First-principles data

Compound  Space group  System  Method  Computed band gap [eV]  experiment
YLi2RbCl6  R-3  under 4 GPa  LDA  4.96  -
Si2Te3 (silicon telluride)  R-3m  -  HSE06  0.00  Si2Te3 (hexagonal, P-31c): band gap = 1.89 eV
indium vanadate-V  -  -1.5% equibiaxial strain in (001)  HSE06  3.03  -
RbCsAs2F8  C2  -  HSE06  6.20  -